{"formula": "RbK5Cl6", "sg": "C2/m", "case": "(010) surface, 13.4 Å film", "xc": "PBEsol", "IP [eV]": 5.8}
{"formula": "ordered Sb2S0.5SeTe1.5", "case": "two-dimensional structure", "xc": "PBE", "remark": "doubtful", "IP [eV]": 5.2}
{"formula": "SiO2", "case": "(100) film, about 8 Å thick, with S for the outermost O", "xc": "PBE+D3(BJ)", "IP [eV]": 4.4}
{"formula": "CoF2", "sg": "P42/mnm", "case": "(100) surface, 6.9 Å film", "xc": "PBEsol", "IP [eV]": 5.9}